Computed values

According to rev-vdW-DF2, the band of the antisymmetric C-H stretch of CH3 bonded to Si (mixed with the antisymmetric C-H stretch of CH3 bonded to N; 5 modes per cell) at the reacting site after the step O-H* + SiMe2(NMe2)2 → O-SiMe2(NMe2)* + HNMe2 on hydroxylated monoclinic HfO2(-111), with 2.3 terminal OH and 2.3 bridging OH per nm² (1.3 nm² cell) (remark: not checked against measurements; the product may have lower forms) has an infrared intensity per cell for polarization perpendicular to the surface of 12 km/mol.
According to r2SCAN+rVV10, an unsupported 8-cation-layer (101) slab cleaved from ferroelectric o-Hf₀.₅Zr₀.₅O₂ (Pca21) (polar axis c, Hf and Zr in alternate planes, with 1 × (OH⁻ added on the positive face and H⁺ added on the negative face) per 37 Å² cell) (remark: not checked against measurements) has a percent change in the distance between cation planes 7 and 8 with respect to the bulk (counting from the positively polarized surface) of -10.3 %.
At the rev-vdW-DF2 level, CH adsorbed on Ru(10-11) shows a shortest interfacial C–Ru bond, adsorbate C to surface Ru of 2.11 Å and an adsorbate C–H bond length of 1.11 Å.
At the ωB97M-V/SMD//B3LYP-D4 level, the aqueous cleavage of the Si-N bond of Si(NHSiH3)3-NH2 (a cluster model of silicon nitride) by water (helped by F⁻) (3 further explicit waters, etchant at 1 mol/L, associative path) (remark: this method missed its lab check; ωB97M-V's Si-N barriers are far below those from measured etch rates) shows a ΔG‡(25 °C, largest rise from reactants or any earlier minimum) of 103.9 kJ/mol, a lg(k/s⁻¹) per bond from Eyring theory at 25 °C and c(etchant) = 1 mol/L of -5.4 and a log10 of the bimolecular Eyring rate constant per bond (L mol⁻¹ s⁻¹, 25 °C, dilute limit) of -5.4.
According to rev-vdW-DF2//r2SCAN+rVV10, the reaction O-H* + MoO2Cl2 → O-MoO2Cl* + HCl at a full inhibitor layer of tris(dimethylamino)(methyl)silane (bound by SiMe(NMe2)3 + H* → SiC5H15N2* + C2H7N; 1.8 per nm²) on OH-terminated amorphous Al₂O₃ (7.2 OH nm⁻²) (1.11 nm² cell) (remark: not checked against measurements; one patch of a glass that a learned potential made; other bonds change too; the slab has a lower form) has an energy of the transition state with respect to the separated reactants of 0.13 eV, a ΔE‡ (from the adsorbed state) of 1.17 eV, a reaction energy before product desorption, relative to the separated reactants of -0.26 eV and an overall reaction energy, separated reactants to separated products of 0.00 eV.
According to HSE06 on r2SCAN geometries, an H atom (neighbours Ga at 1.57 Å (which has 4 O); nearest O at 2.29 and 2.64 Å) at an O vacancy holding one H (charge 0; as H on metal; the missing O was bonded to 1 In and 2 Ga; nearest metals In at 1.7 Å, Ga at 1.8 Å, In at 2.7 Å, Ga at 2.8 Å and Ga at 3.3 Å) in amorphous In-Ga-Zn oxide (In:Ga:Zn = 1:2:1) (remark: not checked against measurements; a learned potential made the glass; it may ionize in a larger cell; this form is never the stable one in HSE06) has an isotropic ¹H HFCC of 14.7 MHz, a principal value of A(¹H) with the smallest magnitude of 13.6 MHz, an A_mid(¹H) (hyperfine principal value of intermediate magnitude) of 13.8 MHz and a largest-magnitude principal value of the ¹H hyperfine tensor of 16.5 MHz.
At the ωB97M-V/C-PCM//B3LYP-D4 level, Ge-Si bond breaking by HF₂⁻(aq) in SiGe modeled as a Ge(SiH₃)(OH)₂-SiH₃ cluster (no further explicit waters, etchant at 1 mol/L, associative path) (remark: this method missed its lab check; with so few waters the separated reactants lie too high, so the etchant seems too reactive; ωB97M-V's barriers for Ge and SiGe are far above those from measured etch rates) shows a ΔG‡(25 °C, largest rise from reactants or any earlier minimum) of 112.0 kJ/mol and a lg(k/s⁻¹) per bond from Eyring theory at 25 °C and c(etchant) = 1 mol/L of -6.8.
According to HSE06 ΔSCF on r2SCAN+rVV10 geometries, a surface O atom (bonded to Si, and to Si of the adsorbate; level with the adsorbate-free surface's top heavy atom) beside the adsorbed product of the step O-H* + SiMe3(NEt2) → O-SiMe2(NEt2)* + CH4 on low-cristobalite SiO₂ (101) facet terminated by single silanols at 4.9/nm² (coverage 0.61 per nm²) (remark: its lab check passed, but had no case like this; the product may have lower forms) has an O 1s BE (vs. E_vac of the adsorbate-free surface, one-point calibration to experiment) of 537.55 eV and a ΔE_B(O 1s) relative to the substrate line of -0.41 eV.